Simulation summary

Calculations on TiNb3Si2C6 [P3m1] with r²SCAN yield a calculated band gap of 0.00 eV. Calculations on ordered PbZr0.5Ti0.5O3 [P4/mmm, no. 123] (at 3 GPa) with HSE06 yield a calculated band gap of 2.83 eV.